We ran r2SCAN molecular dynamics on the recoil ejection of O from the surface of initially adsorbate-free TiN(100) slab with O added at an areal density of 11.2 nm⁻² (kick along the outward normal to the O atom, which has 2 O-Ti bonds to the surface and is outermost, 0.71 nm² cell at 0 K, one trajectory after a recoil of 10.04 eV) and found that its local magnetic moment in the atomic spheres of the O at 5.01 fs is 0.00 Bohr magnetons, its local magnetic moment in the atomic spheres of the O at 10.73 fs is 0.00 Bohr magnetons, its local magnetic moment in the atomic spheres of the O at 16.65 fs is 0.83 Bohr magnetons, its local magnetic moment in the atomic spheres of the O at 25.47 fs is 1.03 Bohr magnetons, its local magnetic moment in the atomic spheres of the O at 36.48 fs is 1.21 Bohr magnetons and its local magnetic moment in the atomic spheres of the O at 49.93 fs is 1.27 Bohr magnetons.
We ran r2SCAN molecular dynamics on the recoil ejection of O from the surface of bare bixbyite In2O3(111) (kick along the outward normal to the O atom, which has 4 O-In bonds to the surface and lies 1.36 Å below the highest atom, 1.78 nm² cell at 0 K, one trajectory after a recoil of 7.58 eV) and found that its local magnetic moment in the atomic spheres of the O at 5.68 fs is 0.00 Bohr magnetons, its local magnetic moment in the atomic spheres of the O at 11.63 fs is 0.00 Bohr magnetons, its local magnetic moment in the atomic spheres of the O at 17.13 fs is 0.00 Bohr magnetons, its local magnetic moment in the atomic spheres of the O at 25.12 fs is 0.60 Bohr magnetons, its local magnetic moment in the atomic spheres of the O at 35.67 fs is 1.16 Bohr magnetons and its local magnetic moment in the atomic spheres of the O at 48.65 fs is 1.28 Bohr magnetons.